Simulation summary

Ac$_{4}$O$_{9}$Ra$_{3}$ (R3), element: O, temperature: 1200, vacancies: 2
functional: PET-MAD corrected by r²SCAN, by classical dynamics
activation energy of oxygen self-diffusion with 2% vacancies on the oxygen sublattice from molecular dynamics with a DFT-corrected interatomic potential: 1.09 eV

rhombohedral CaO$_{4}$U, element: O, temperature: 1200, vacancies: 2
functional: PET-OMat corrected by r²SCAN, by classical dynamics
remark: the mean slope of a curved Arrhenius plot
activation energy of oxygen self-diffusion with 2% vacancies on the oxygen sublattice from molecular dynamics with a DFT-corrected interatomic potential: 0.32 eV